formula & space group & case & theory & remark & result \\
\hline
Ta$_6$NbMo & Cmmm & C$_\text{i}^{×}$ center, 32 atoms/cell & DFT (PBEsol) & - & near-Fermi-level density of states (DOS, window half-width ≈ 0.4 eV) 1.060 states/eV per atom \\
Al$_2$Si$_2$P$_3$Br$_3$ & P31m & atomically thin sheet, 1 monolayer & r²SCAN+D3(BJ) & - & ΔE$_f$ -0.46 eV per atom \\
A-type Y2O3 & P-3m1 & Ba substituting for Y, 1 in 18 & r²SCAN+D3(BJ) & - & net μ$_{spin}$ per cell 0.926 Bohr magnetons; maximum spin magnetic moment on a single atom 0.147 Bohr magnetons \\
Cr$_2$Al & P$\bar{3}$m1 & - & MACE-MPA-0 (machine-learned potential) & - & atomic volume 12.4 Å3/atom \\
TaCrAlC & - & film, in (10$\bar{1}$0) orientation,, thickness ≈ 8 Å, indices referred to the ordered cell, Si substituted for the outermost Al & HISS & - & computed E$_{gap}$ 0.00 eV \\
(010) Al$_2$BAs$_3$ surface & Imm2 & t$_{film}$ = 11.4 Å & LAK & - & conduction band minimum below the vacuum level 3.88 eV \\
HfSnO$_4$ & Pmn2$_1$ & N$_\text{O}$ center (next to 2 Hf and 1 Sn), 12.5% N substitution & DFT (r2SCAN) & doubtful & maximum spin magnetic moment on a single atom 0.588 Bohr magnetons \\
(010) Sc$_6$IrCo$_5$ surface & Cmmm & t$_{film}$ = 13.1 Å & DFT (PBEsol) & - & vacuum work function 3.89 eV \\
Rb2VF2Cl4 & C2/m & (110) surface, 22.4 Å film & CHGNet 0.3.0+D3(BJ) (machine-learned potential) & - & surface formation energy 0.15 J m-2 \\
AgBC4N4 & P-43m & Cl substituting for C, 6.25% Cl & DFT (LDA) & - & net μ$_{spin}$ per cell 1 Bohr magnetons; maximum spin magnetic moment on a single atom 1.409 Bohr magnetons \\
Ti$_2$Co$_3$Ir & Pmn2$_1$ & - & MACE-MPA-0 (machine-learned potential) & doubtful: it relaxed to a cell whose proportions differ from the given one's by over 8% & polycrystalline shear wave velocity 2.390 km s⁻¹; Debye temperature derived from elastic moduli 343.7 K \\
YScTa$_2$Ir$_4$Sb$_3$P & Pm & - & hybrid DFT (HSE06) & - & atomic volume 20.0 Å3/atom \\